LiNbO3-type zinc metagermanate, zinc-site aluminum, 1 in 8 by PBEsol -> substitution energy -2.65 eV
trigonal SrAg2S2 (space group P-3m1), strontium-site sodium, 1 in 9 by PET-MAD-S 1.6 (machine-learned potential) -> substitution energy 2.42 eV
rhombohedral GeSi8C (space group R3m), silicon-site phosphorus (site 1 of 8), 1 in 32 by r2SCAN -> substitution energy -0.55 eV
Mg2RhSn (space group P63/mmc), Au substituting for Rh, 1 in 8 by HSE06 -> substitution energy 0.54 eV
Hf3Zn3N (space group Fd-3m), Ge substituting for Zn (6-fold site), 1 in 12 by SevenNet-0 (machine-learned potential) -> substitution energy -0.24 eV
cubic AgCu4Sn (space group F-43m), tin-site lead, 1 in 4 by r2SCAN -> substitution energy 0.51 eV
indium vanadate-V, vanadium-site scandium, 1 in 4 by r2SCAN+D3(BJ) -> substitution energy 1.67 eV
BaSrMg2Si2 (space group P4mm), P substituting for Si (site 2 of 2), 1 in 16 by TM (remark: doubtful: it includes the strain energy of another functional's geometry) -> substitution energy -1.19 eV